First-principles data

Compound, System, Functional, Remark, Transition-state energy referenced to the vapor-phase reactant [eV]
the reaction H2O2* → 2 OH* on Ir(111) precovered with 1.9 (EtCp) per nm², 1.61 nm² cell, rev-vdW-DF2, this method missed its lab check on clean surfaces' barriers; any barrier to entering the layer is left out, -0.70